Simulation summary

At the MS-PBEl level, a (11-20)-oriented BaAgZn2 surface in R-3m, no. 166 (6.7 Å film) shows a work function φ of 2.83 eV.

At the PET-OMat-S (machine-learned potential) level, a (010)-oriented RbVCl6 surface in C2/m, no. 12 (10.3 Å film) shows an E_surf of 0.02 J/m^2.

At the r2SCAN+rVV10 level, Mn substituting for Pd in C11b Ti2Pd (1 in 9) shows a DOS within ~0.4 eV of EF of 0.713 states/eV per atom.

According to HSE06, a neutral Te vacancy (site 3 of 6) in Mg2HgZn3Te6 in P3m1 (36-atom cell) has a mean outward relaxation of the nearest neighbours around the defect of -0.169 Å and a maximum displacement of a host atom from its unrelaxed position of 2.130 Å.

At the HSE06 level, a (110) slab of HfAgCuIn (about 14 Å thick) shows a calculated bandgap of 0.00 eV.

At the HSE12 level, a (10-10)-oriented ScPd4Ga2Al surface in R-3m, no. 166 (6.3 Å film) shows a DOS within ~0.2 eV of EF of 0.336 states/eV per atom.

At the HSE06 level, Sn substituting for Pb (8-fold site) in Th5Pb4 in P63/mcm, no. 193 (1 in 16) shows a ΔE_sub of -0.46 eV.

At the r2SCAN+rVV10 level, Nb substituting for Pb (site 1 of 2) in Pb3O4 in Pbam (1 in 12) shows a calculated electronic gap between occupied and empty levels of 0.000 eV.

At the r2SCAN+rVV10 level, HfRh6Si4 in P-6m2 shows a DOS within ~0.4 eV of EF of 0.380 states/eV per atom.

At the r2SCAN level, a 2D form of CrMnSe4 in P2/m, no. 10 (2 layers) shows a work function φ of 5.87 eV.

According to HSE06, a neutral Mg vacancy (site 1 of 3) in CaMg5P4 in P-3m1 (40-atom cell, from the pure elements) (remark: doubtful: it includes the strain energy of another functional's geometry) has a ΔEf of 4.21 eV.

At the PET-OMat-S (machine-learned potential) level, FeRuZn6 in Cmcm, no. 63 (remark: not the ground state) shows an isotropic shear modulus μ (Hill approximation) of 57.17 GPa, a modulus of elasticity (Hill average) of 148.5 GPa, a maximum zone-centre phonon frequency ω_max of the modelled cell of 251.1 cm⁻¹, a formation energy referenced to the I4/mmm phases of RuZn3 and FeZn3 of -7.047 meV per atom, an isotropic Poisson ratio (VRH) of 0.298 and a longitudinal sound velocity vl (polycrystalline) of 4.907 km/s.

At the HSE06 level, a (101)-oriented CoCuSn4 surface in P4/mmm, no. 123 (3.6 Å film) (remark: doubtful: the cells may be in different spin or electronic states, so their differences needn't come from the stated change) shows a work function φ of 4.21 eV.

At the mBEEF level, vanadium substituting for Ta in TiTaSn4 in I4/mcm, no. 140 (1 in 4) (remark: doubtful: it includes the strain energy of another functional's geometry) shows a ΔE_sub of -0.17 eV.

At the r2SCAN+rVV10 level, HfTiNi2Cu2In2 in P-4m2, no. 115 shows a DOS within ~0.4 eV of EF of 0.450 states/eV per atom.

At the HSE12 level, Fe substituting for Pt (next to 12 Pt) in Pt7Cu in Fm-3m (1 in 28) shows a DOS within ~0.4 eV of EF of 0.472 states/eV per atom, a spin polarization P close to the Fermi level of -16.58 % and a largest local spin magnetic moment μ_spin of 3.850 μ_B.